Compound & Space group & Functional & Volume per atom [Å³ per atom] \\
\hline
MgSb$_2$S$_4$ & C2/m & r2SCAN+rVV10 & 25.8 \\